DFT results

Within r2SCAN, Na₄MgSiGeSe₆ [P1, no. 1] is found to have a harmonic mean of the directional hole effective masses of 1.156 m_e and a formation energy referenced to the C2 phases of Na₄MgSi₂Se₆ and Na₄MgGe₂Se₆ of -1.644 meV/atom.

Within PBEsol, Sr2CaMgCl8 [Immm] is found to have a harmonic mean of the directional hole effective masses of 2.234 m_e, a frequency of the highest optical mode at Γ in the computed cell of 266.5 1/cm and a formation energy referenced to the Cmmm phases of SrCaCl₄ and SrMgCl₄ of 1.681 meV/atom.

BaSrSn₂F₁₂ [R3̄m, no. 166] was studied in WC (remark: doubtful), where its harmonic mean of the directional hole effective masses equals 3.284 m_e.

ordered GaTe₀.₅Se₀.₅ [Pnma, no. 62] was studied in LDA, where its harmonic mean of the directional hole effective masses equals 0.189 m_e.

Within EV93, Li₂HgSiSe₄ [I4̄2m, no. 121] is found to have a harmonic mean of the directional hole effective masses of 1.502 m_e.

Sr₆Se₂Te₃S [Cm, no. 8] was studied in PBEsol (remark: doubtful: it relaxed to a cell whose proportions differ from the given one's by over 8%), where its harmonic mean of the directional hole effective masses equals 0.405 m_e and its formation energy referenced to the P3̄m1 phases of Sr₃SeTe₂ and Sr₃SeS₂ equals 18.37 meV/atom.

Within HSE06, Ba2SrSi3O9 [R-3m] is found to have a harmonic mean of the directional hole effective masses of 1.839 m_e and a formation energy referenced to the R3̄m phases of BaSiO₃ and SrSiO₃ of 11.21 meV/atom.

Within HSE06, Cu4In4TeSe3S4 [P1] is found to have a harmonic mean of the directional hole effective masses of 0.293 m_e.

Within rVV10, a 2D form of bismuth selenide bromide [P3m1, no. 156] (1-layer) is found to have a harmonic mean of the directional hole effective masses of 0.969 m_e.

Within EV93, HfSnPtS₆ [P312, no. 149] (remark: doubtful) is found to have a harmonic mean of the directional hole effective masses of 1.216 m_e.

A sheet of SnBiSbTe4 [P2/m] (2 layers) was studied in LAK, where its harmonic mean of the directional hole effective masses equals 0.363 m_e.

A 2D form of InSb₃S₂Te₄ [P1, no. 1] (number of layers: 2) was studied in r²SCAN+D3(BJ), where its harmonic mean of the directional hole effective masses equals 0.265 m_e.

Within HSE06+D3(BJ), Ga₂Te₃Se₂ [C2/m, no. 12] is found to have a harmonic mean of the directional hole effective masses of 0.491 m_e, a Hill shear modulus of 20.73 GPa, an E_Hill of 49.55 GPa, a frequency of the highest optical mode at Γ in the computed cell of 293.5 1/cm and a Poisson's ratio (Voigt–Reuss–Hill average) of 0.195.

Within r²SCAN+rVV10, CdGeBr₄ [C2/m, no. 12] (remark: doubtful) is found to have a harmonic mean of the directional hole effective masses of 1.258 m_e.

Y4N2Br3Cl3 [Cm] was studied in PBEsol, where its harmonic mean of the directional hole effective masses equals 2.582 m_e and its formation energy referenced to the C2/m phases of Y₂NCl₃ and Y₂NBr₃ equals 0.406 meV/atom.

Within LDA, K₂LiRhF₆ [Fm3̄m, no. 225] (remark: doubtful) is found to have a harmonic mean of the directional hole effective masses of 4.244 m_e.